LiLaZnAs2 (P3m1); r²SCAN; volume 22.2 Å³/atom